First-principles data

- F/AlN(10-10) with 2.2 F atoms nm⁻² adsorbed on the originally clean surface, reaction 1/2 F2(g) → F(surface), 0.93 nm² cell: r2SCAN+rVV10 (remark: not checked against measurements) mean differential reaction energy over the range from zero to this coverage -4.07 eV
- initially bare Ru(10-10), after adsorbing 1.1 O per nm², reaction H2O(g) → O(surface) + H2(g), 0.92 nm² cell: RPBE//r2SCAN+rVV10 (remark: r2SCAN+rVV10 missed its lab check; its electronic state is in doubt; r2SCAN+rVV10's magnetism here may be an artefact) mean differential reaction energy over the range from zero to this coverage -0.02 eV
- initially bare Cu(100), after adsorbing 11.8 I per nm², reaction HI(g) → I(surface) + 1/2 H2(g), 1.01 nm² cell: r2SCAN+rVV10 (remark: this method missed its lab check; a rebuilt layer, which a real surface needn't reach) mean differential reaction energy over the range from zero to this coverage -1.22 eV
- initially clean diamond(100)-(2×1) with symmetric dimers after adsorption of 23.7 H atoms per nm², reaction H(g) → H(surface), 1.01 nm² cell: rev-vdW-DF2//r2SCAN+rVV10 (remark: r2SCAN+rVV10 missed its lab check on metals; a rebuilt layer, which a real surface needn't reach; r2SCAN+rVV10's magnetism here may be an artefact) mean differential reaction energy over the range from zero to this coverage -3.67 eV
- F/TiN(100) with 22.4 F atoms nm⁻² adsorbed on the originally clean surface, reaction HF(g) → F(surface) + 1/2 H2(g), 0.71 nm² cell: RPBE//r2SCAN+rVV10 (remark: not checked against measurements; a rebuilt layer, which a real surface needn't reach; the slab may be too thin) mean differential reaction energy over the range from zero to this coverage -0.83 eV
- amorphous HfO2 with 6.7 OH per nm², after replacing 6.7 OH per nm² by F, reaction OH(surface) + 1/2 F2(g) → F(surface) + 1/2 O2(g) + 1/2 H2(g), 1.20 nm² cell: RPBE//r2SCAN+rVV10 (remark: not checked against measurements; a rebuilt layer, which a real surface needn't reach; one patch of a glass that a learned potential made) mean differential reaction energy over the range from zero to this coverage -0.81 eV
- platinum (111) surface, bare before adsorption, with 15.0 × 10¹⁴ Cl atoms/cm² adsorbed, reaction Cl(g) → Cl(surface), 0.80 nm² cell: RPBE//r2SCAN+rVV10 (remark: r2SCAN+rVV10 missed its lab check; a rebuilt layer, which a real surface needn't reach; r2SCAN+rVV10's magnetism here may be an artefact) mean differential reaction energy over the range from zero to this coverage -1.86 eV
- Cl-substituted hydroxylated α-Al2O3(0001), initially 15.3 bridging OH per nm², with 15.3 per nm² of them replaced by Cl, reaction OH(surface) + HCl(g) → Cl(surface) + H2O(g), 1.37 nm² cell: HSE06//r2SCAN+rVV10 (remark: not checked against measurements; a rebuilt layer, which a real surface needn't reach) mean differential reaction energy over the range from zero to this coverage 0.49 eV, mean reaction energy between 10.2 nm⁻² and this coverage 0.87 eV
- F-substituted β-Si3N4(10-10) (4.5 N nm⁻² removed from the bare surface, 3 F added per N removed), reaction N(surface) + 3/2 F2(g) → 3 F(surface) + 1/2 N2(g), 1.32 nm² cell: RPBE//r2SCAN+rVV10 (remark: not checked against measurements; a rebuilt layer, which a real surface needn't reach) mean differential reaction energy over the range from zero to this coverage -12.68 eV
- O/NiAl(110) with 26.0 O atoms nm⁻² adsorbed on the originally clean surface, reaction O(g) → O(surface), 0.92 nm² cell: r2SCAN+rVV10 (remark: this method missed its lab check; a rebuilt layer, which a real surface needn't reach) mean differential reaction energy over the range from zero to this coverage -6.96 eV
- initially bare Si0.5Ge0.5(100), with buckled dimers (p(2×2)), after adsorbing 3.3 HF per nm², reaction HF(g) → HF(surface, split or whole), 1.23 nm² cell: RPBE//r2SCAN+rVV10 (remark: r2SCAN+rVV10 missed its lab check on metals; one random arrangement of the alloy) mean differential reaction energy over the range from zero to this coverage -2.06 eV, mean reaction energy between 1.6 nm⁻² and this coverage -2.04 eV
- nickel (111) surface, bare before adsorption, with 19.2 × 10¹⁴ Cl atoms/cm² adsorbed, reaction HCl(g) → Cl(surface) + 1/2 H2(g), 0.62 nm² cell: rev-vdW-DF2//r2SCAN+rVV10 (remark: r2SCAN+rVV10 missed its lab check; a lower structure may exist; a rebuilt layer, which a real surface needn't reach; its electronic state is in doubt) mean differential reaction energy over the range from zero to this coverage -0.27 eV
- aluminum (110) surface, bare before adsorption, with 2.2 × 10¹⁴ F atoms/cm² adsorbed, reaction F(g) → F(surface), 0.90 nm² cell: RPBE//r2SCAN+rVV10 (remark: r2SCAN+rVV10 missed its lab check) mean differential reaction energy over the range from zero to this coverage -5.11 eV
- initially bare InP(110), after adsorbing 4.1 H per nm², reaction H(g) → H(surface), 1.47 nm² cell: RPBE//r2SCAN+rVV10 (remark: r2SCAN+rVV10 missed its lab check on metals) mean differential reaction energy over the range from zero to this coverage -2.34 eV
- one-OH-one-H-per-dimer Si(100)-(2×1) with all OH on the same side of the row, after 1.7 nm⁻² of the OH is displaced by F, reaction OH(surface) + 1/2 F2(g) → F(surface) + 1/2 O2(g) + 1/2 H2(g), 1.18 nm² cell: RPBE//r2SCAN+rVV10 (remark: r2SCAN+rVV10 missed its lab check on metals) mean differential reaction energy over the range from zero to this coverage -0.73 eV
- F-substituted a-InGaZnO4 (initially bare, 7.7 O nm⁻² replaced, 2 F for each), reaction O(surface) + F2(g) → 2 F(surface) + 1/2 O2(g), 1.16 nm² cell: HSE06//r2SCAN+rVV10 (remark: not checked against measurements; a rebuilt layer, which a real surface needn't reach; one patch of a glass that a learned potential made) mean differential reaction energy over the range from zero to this coverage -4.70 eV
- initially bare Ag(111), after adsorbing 4.6 I per nm², reaction I(g) → I(surface), 0.86 nm² cell: rev-vdW-DF2//r2SCAN+rVV10 (remark: r2SCAN+rVV10 missed its lab check) mean differential reaction energy over the range from zero to this coverage -2.68 eV
- initially bare Ge(100), with buckled dimers (p(2×2)), after adsorbing 4.7 H per nm², reaction 1/2 H2(g) → H(surface), 1.28 nm² cell: RPA@PBEsol//r2SCAN+rVV10 (remark: r2SCAN+rVV10 missed its lab check on metals) mean differential reaction energy over the range from zero to this coverage -0.54 eV
- O-doped monolayer MoS2, O substituting for S at 8.6 nm⁻², reaction S(surface) + H2O(g) → O(surface) + H2S(g), 1.40 nm² cell: rev-vdW-DF2//r2SCAN+rVV10 (remark: not checked against measurements) mean differential reaction energy over the range from zero to this coverage 1.30 eV, mean reaction energy between 5.7 nm⁻² and this coverage 1.45 eV
- molybdenum (100) surface, bare before adsorption, with 5.1 × 10¹⁴ S atoms/cm² adsorbed, reaction S(g) → S(surface), 0.79 nm² cell: r2SCAN+rVV10 (remark: this method missed its lab check; r2SCAN+rVV10's magnetism here may be an artefact) mean differential reaction energy over the range from zero to this coverage -6.98 eV
- iridium (100) surface, bare before adsorption, with 6.8 × 10¹⁴ H atoms/cm² adsorbed, reaction 1/2 H2(g) → H(surface), 1.18 nm² cell: RPBE//r2SCAN+rVV10 (remark: r2SCAN+rVV10 missed its lab check) mean differential reaction energy over the range from zero to this coverage -0.51 eV, mean reaction energy between 3.4 nm⁻² and this coverage -0.49 eV
- initially bare monoclinic ZrO2(-111), after replacing 5.3 O per nm² by 2 Cl each, reaction O(surface) + 2 HCl(g) → 2 Cl(surface) + H2O(g), 1.33 nm² cell: RPBE//r2SCAN+rVV10 (remark: not checked against measurements; a rebuilt layer, which a real surface needn't reach) mean differential reaction energy over the range from zero to this coverage -0.48 eV, mean reaction energy between 3.0 nm⁻² and this coverage 0.00 eV
- palladium (111) surface, bare before adsorption, with 7.6 × 10¹⁴ H atoms/cm² adsorbed, reaction H(g) → H(surface), 0.79 nm² cell: rev-vdW-DF2//r2SCAN+rVV10 (remark: r2SCAN+rVV10 missed its lab check; its electronic state is in doubt; r2SCAN+rVV10's magnetism here may be an artefact) mean differential reaction energy over the range from zero to this coverage -2.95 eV
- initially bare (10-10) surface of wurtzite ZnO after O→S exchange of 1.5 per nm², reaction O(surface) + 1/2 S2(g) → S(surface) + 1/2 O2(g), 1.34 nm² cell: rev-vdW-DF2//r2SCAN+rVV10 (remark: not checked against measurements) mean differential reaction energy over the range from zero to this coverage 0.51 eV